Q: What does r2SCAN on HSE06 geometries give for an Os-for-Al substitution (Os_Al) in α-Al2O3 (charge +1, spin 1, about C1 symmetry, nucleus: Al with 6 O at 1.85 to 1.97 Å, 3.3 Å from the atom with the most spin) (remark: not fully relaxed; the isotropic part lacks core polarization)?
A: The isotropic ²⁷Al hyperfine coupling a is 8.42 MHz and the axial ²⁷Al hyperfine coupling b (A∥ = a + 2b) is 1.12 MHz.

Q: What does r2SCAN on HSE06 geometries give for a pair made of a vacancy on the N sublattice and a Sc-for-Al substitution (V_N–Sc_Al) in AlN (charge -1, spin 1, about Cs symmetry, nucleus: Al with 3 N at 1.91 to 1.93 Å, 2.82 Å from the atom with the most spin) (remark: the isotropic part lacks core polarization)?
A: The isotropic ²⁷Al hyperfine coupling a is 127 MHz and the axial ²⁷Al hyperfine coupling b (A∥ = a + 2b) is 9.22 MHz.

Q: What does DD-PBE0 on HSE06 geometries give for a pair made of a C-for-O substitution and an Al-for-Zr substitution (C_O–Al_Zr) in ordered Hf0.5Zr0.5O2 (Pc) (polar orthorhombic phase, Hf and Zr in alternate (001) planes, charge 0, spin 1/2, on the O site with 1 Hf and 2 Zr at a mean 2.11 Å, about C1 symmetry, nucleus: Al with 3 O at 1.77 to 1.85 Å and 1 C at 1.94 Å, part of the defect, 1.94 Å from the atom with the most spin) (remark: the isotropic part lacks core polarization)?
A: The isotropic ²⁷Al hyperfine coupling a is -48.9 MHz and the axial ²⁷Al hyperfine coupling b (A∥ = a + 2b) is 1.92 MHz.